Calculated properties

[LDA] Si8Ta3Ti in C222, no. 21, +1.2% [010] uniaxial strain: D(E) averaged from about 0.4 eV below to about 0.4 eV above EF = 0.315 states/eV per atom
[PBEsol] Co8Si3Ge in Pm, spins ferromagnetic: D(E) averaged from about 0.4 eV below to about 0.4 eV above EF = 1.021 states/eV per atom, electron spin polarization in an energy window around EF = -13.02 %, max. atomic spin moment ms = 0.489 μ_B
[WC] Os4PdRu in Cmme, no. 67, at the lattice parameters of PdRuFe4: D(E) averaged from about 0.4 eV below to about 0.4 eV above EF = 1.302 states/eV per atom
[PBEsol] HfN3TiV in P3m1, no. 156: D(E) averaged from about 0.4 eV below to about 0.4 eV above EF = 0.508 states/eV per atom